Al$_{2}$O$_{3}$ (alumina) in #12 by DFT-r2SCAN → energy of formation -3.3 eV/atom; vs measured: Al2O3 (rhombohedral, R-3c): formation enthalpy = -1675.7 kJ/mol (298 K)
PaGe2 in Cmmm by DFT-r2SCAN → energy of formation -0.5 eV/atom
Pr$_{3}$YN$_{4}$ in #217 by DFT-r2SCAN → energy of formation -1.6 eV/atom
Ba$_{5}$Sn$_{6}$O$_{15}$ in #164 by r2SCAN+rVV10 → energy of formation -2.4 eV/atom
TaO(AsO4) in C2 by DFT-r2SCAN → energy of formation -2.2 eV/atom
Ba2Ta8Nb7O32 in R3 by DFT-r2SCAN → energy of formation -3.0 eV/atom
Ga3Mo4Se11 in P321 by r2SCAN+rVV10 → energy of formation -0.7 eV/atom
B4 Co7 Zn1 in Cmmm, #65 by DFT-r2SCAN → energy of formation -0.1 eV/atom
MgCu4P2 in P42/mnm by DFT-r2SCAN → energy of formation -0.3 eV/atom
Sc$_{8}$O$_{7}$ in #212 by DFT-r2SCAN → energy of formation -2.9 eV/atom
Fr$_{2}$Si$_{4}$O$_{9}$ in #2 by DFT-r2SCAN → energy of formation -2.8 eV/atom
Mg$_{4}$Ag$_{3}$ in #139 by DFT-r2SCAN → energy of formation -0.2 eV/atom